Simulation summary

r2SCAN+rVV10 on rev-vdW-DF2 geometries gives an ordered monolayer of the amine C4H11N (R-NH2 → RNH2*, R = butyl) on clean Ni(111) single-crystal surface (Γ = 5.5 molecules nm⁻², 2/cell) (remark: not checked against measurements; uncertain by about 0.2 μB) a coating-induced spin moment change of the ferromagnetic slab of -0.4 μB per molecule.